{"compound": "rubidium sesquioxide", "space_group": "Fdd2, #43", "method": "r²SCAN", "shortest O–O distance [Å]": 1.38, "nearest-neighbour Rb–O distance [Å]": 2.75}
{"compound": "La4InSi", "space_group": "P21/m", "method": "r²SCAN", "nearest-neighbour La–Si distance [Å]": 2.99, "nearest-neighbour La–In distance [Å]": 3.34}
{"compound": "YRhZnSi2", "space_group": "I-4m2, #119", "method": "r²SCAN", "shortest Si–Si distance [Å]": 2.35, "nearest-neighbour Rh–Si distance [Å]": 2.44, "nearest-neighbour Zn–Si distance [Å]": 2.44, "nearest-neighbour Y–Si distance [Å]": 3.05}
{"compound": "Ti2I5Br", "space_group": "Amm2", "method": "r²SCAN+U+rVV10", "nearest-neighbour Ti–Br distance [Å]": 2.60, "nearest-neighbour Ti–I distance [Å]": 2.81}
{"compound": "W3NiP4", "space_group": "Pm, #6", "method": "r²SCAN", "nearest-neighbour Ni–P distance [Å]": 2.38, "nearest-neighbour W–P distance [Å]": 2.41}
{"compound": "La6RuIr2", "space_group": "P2_1/c, #14", "method": "r²SCAN", "nearest-neighbour La–Ru distance [Å]": 2.75, "nearest-neighbour La–Ir distance [Å]": 2.86}
{"compound": "europium diiodide", "space_group": "Pnma, #62", "method": "r²SCAN+rVV10", "nearest-neighbour Eu–I distance [Å]": 3.26}
{"compound": "Fr2KLaF6", "space_group": "Fm-3m, #225", "method": "r²SCAN", "nearest-neighbour La–F distance [Å]": 2.32, "nearest-neighbour K–F distance [Å]": 2.56, "nearest-neighbour Fr–F distance [Å]": 3.45}
{"compound": "Cs4NpPu3Se8", "space_group": "R-3m, #166", "method": "r²SCAN+rVV10", "nearest-neighbour Np–Se distance [Å]": 2.95, "nearest-neighbour Pu–Se distance [Å]": 2.95, "nearest-neighbour Cs–Se distance [Å]": 3.59}
{"compound": "SrZn2Bi2", "space_group": "P-3m1, #164", "method": "r²SCAN+rVV10", "nearest-neighbour Zn–Bi distance [Å]": 2.78, "nearest-neighbour Sr–Bi distance [Å]": 3.38}
{"compound": "Zr3Al2N", "space_group": "P4_132, #213", "method": "r²SCAN", "nearest-neighbour Zr–N distance [Å]": 2.30, "shortest Al–Al distance [Å]": 2.72}
{"compound": "Sc2Pt9Ga", "space_group": "P4/mmm, #123", "method": "r²SCAN", "nearest-neighbour Pt–Ga distance [Å]": 2.76, "shortest Pt–Pt distance [Å]": 2.76, "nearest-neighbour Sc–Pt distance [Å]": 2.80}
{"compound": "MnNiPd14", "space_group": "P4/mmm, #123", "method": "r²SCAN", "nearest-neighbour Ni–Pd distance [Å]": 2.71, "shortest Pd–Pd distance [Å]": 2.72, "nearest-neighbour Mn–Pd distance [Å]": 2.73}
{"compound": "Er5Au2Sb", "space_group": "I4/mcm", "method": "r²SCAN", "nearest-neighbour Er–Au distance [Å]": 2.96, "nearest-neighbour Er–Sb distance [Å]": 3.21}
{"compound": "BiNi2Te3", "space_group": "C2/m, #12", "method": "r²SCAN+rVV10", "nearest-neighbour Ni–Te distance [Å]": 2.52, "nearest-neighbour Bi–Ni distance [Å]": 2.67}
{"compound": "Cr2FeGeN", "space_group": "Pmm2, #25", "method": "r²SCAN", "nearest-neighbour Fe–N distance [Å]": 1.91, "nearest-neighbour Cr–N distance [Å]": 1.97, "nearest-neighbour Cr–Ge distance [Å]": 2.65}